{"formula": "low-density a-InGaZnO4 model with ρ = 5.53 g·cm⁻³", "case": "Zn atom (bonded to 3 O and 1 H; to 4 O without the defect; 1.78 Å from the defect) at an O vacancy holding one H (charge +1; as H on metal; the missing O was bonded to 1 Ga and 3 Zn; nearest metals Ga at 1.9 Å, Zn at 2.1 Å, Zn at 2.7 Å, Zn at 3.3 Å and Zn at 3.4 Å)", "xc": "DFT-r2SCAN", "remark": "not checked against measurements; a learned potential made the glass; without the cell's charged background, about 0.2 eV higher per unit of positive charge; with the core hole its sign may differ", "initial-state chemical shift of the Zn 1s binding energy from its mean in the defect-free film [eV]": 0.94, "Zn 1s binding energy shift in the initial-state approximation, relative to the same atom without the defect [eV]": 0.49}